First-principles data

GGA-PBEsol gives Ga2AlSbAs2 in Cm, No. 8 a mean electron mass of 0.04 m_e.